InAl3Te4 in P63mc was studied in r2SCAN+rVV10 shifted to the HSE06 gap, where its calculated onset–gap separation (E_onset − E_gap) equals 1.10 eV, its direct absorption edge (α = 10 μm⁻¹) equals 2.90 eV, its optical absorption coefficient for vertical transitions at a wavelength of 589 nm equals 0.39 per μm and its theoretical maximum power conversion efficiency of a 0.5 μm thick solar cell from direct absorption equals 8.8 %.

CsH4I3 in C2/m was studied in r2SCAN+rVV10 shifted to the HSE06 gap, where its calculated onset–gap separation (E_onset − E_gap) equals 0.18 eV, its direct absorption edge (α = 10 μm⁻¹) equals 2.59 eV, its optical absorption coefficient for vertical transitions at a wavelength of 589 nm equals 0.00 per μm and its theoretical maximum power conversion efficiency of a 0.5 μm thick solar cell from direct absorption equals 10.0 %.